Calculated properties

[DFT (PBEsol)] Sc2Te, (100) film, about 8 Å thick, with Al for the outermost Sc: density of states within about 0.2 eV of the Fermi level = 1.145 states/eV per atom
[DFT (PBEsol)] BaPtAl2 (Cmcm), (001) slab, t_film = 14.6 Å: surface energy = 1.07 J/m2
[WC] LaPbO2Cl (P21/m), (010) slab, t_film = 8.2 Å: electron affinity = 2.06 eV
[HISS+SOC] CsSnFBr2 (P21/m), (010) slab, t_film = 8.7 Å (remark: doubtful: the cells may differ in a second way, such as a distortion that only some of them made, so their differences needn't come from the stated change): calculated band gap = 4.26 eV
[MS1] Pb5SSe2Te2 (Immm), neutral Se vacancy, 30-atom cell, from the pure elements (remark: doubtful: it includes the strain energy of another functional's geometry): formation energy = 2.20 eV
[AM05] ScBi2InO6 (R3), Pb atom occupying a Bi lattice site (Pb_Bi) (site 2 of 2), sublattice concentration 1/8: net spin moment of the cell = 0.999 μB, largest spin moment on one atom = 0.189 μB
[r2SCAN meta-GGA] MgZn6O7 (R3): lattice constant a = 8.518 Å, lattice constant c = 7.886 Å
[DFT (PBEsol)] Au3InBiSb (Amm2): volume = 23.4 Å³/atom
[SevenNet-0 (machine-learned potential)] NbTi2Si2C5 (P3m1), neutral antisite C on the Si sublattice (C_Si) (site 1 of 2), vs. pure elements, 30 atoms/cell: formation energy = 3.76 eV
[DFT-LDA] RbMgIrCl6 (P312), (11-20) surface, 9.4 Å film: ionization energy = 6.21 eV
[HSE06 hybrid DFT] Cd3S2Te (Imm2), (010) surface, 6.4 Å film: calculated smallest direct gap = 1.936 eV
[GAM] VPtSe4, W substituting for V in a sheet, 1 in 6 (remark: doubtful: the moment doesn't fit the electron count, so bands are partly filled on this k-mesh): net spin moment of the cell = 5.133 μB, largest spin moment on one atom = 1.476 μB
[DFT (PBEsol)] γ-BeCu, Fe atom occupying a Be lattice site (Fe_Be), sublattice concentration 1/16: density of states within about 0.4 eV of the Fermi level = 0.324 states/eV per atom, spin polarisation near the Fermi level = -20.63 %, net spin moment of the cell = 1.256 μB, largest spin moment on one atom = 1.752 μB
[r2SCAN+D3(BJ)] In8TeS2Se5 (Pm), sheet, 2 layers: cleavage energy = 0.27 J/m2
[r2SCAN+SOC] Ca2PtAl3 (P63/mmc), neutral interstitial B atom (B_i), vs. pure elements, 36 atoms/cell: formation energy = 1.62 eV
[EAM (force field)] ZrTiFe2 (P4/mmm), (110) slab, t_film = 8.5 Å: surface energy = 2.13 J/m2
[PET-OMat-S (machine-learned potential)] CaLaSe2 (I41/amd), S atom occupying a Se lattice site (S_Se), sublattice concentration 1/16: substitution energy = -0.24 eV
[DFT (PBEsol)] PtAg3 (R-3m), (11-20) slab, t_film = 7.0 Å (remark: doubtful): density of states within about 0.2 eV of the Fermi level = 0.438 states/eV per atom
[PET-OMAD-S (machine-learned potential)] Sr2Pt2GaAl (Ibam): shear modulus (Hill average) = 18.98 GPa, Young's modulus (Hill average) = 51.03 GPa, Poisson's ratio (Hill average) = 0.344, longitudinal speed of sound in a polycrystal = 3.145 km/s, transverse speed of sound in a polycrystal = 1.532 km/s, elastic Debye temperature = 181.1 K
[HSE06 hybrid DFT] FeSeS (P213), (001) slab, t_film = 8.3 Å: calculated smallest direct gap = 2.463 eV
[r2SCAN+SOC] L12 YPd3 (Pm-3m), (111) surface, 4.7 Å film (remark: doubtful): work function = 3.92 eV
[r2SCAN meta-GGA] strontium carbonate (SrCO3) (Ama2), (110) slab, t_film = 10.7 Å: electron affinity = 0.90 eV
[DFT (PBEsol)] Co2Hf3Ge4 (C2/m), (010) slab, t_film = 4.0 Å: surface energy = 1.69 J/m2
[rVV10] InAlS3 (C2/m), two-dimensional crystal, 1-layer: electron affinity = 5.49 eV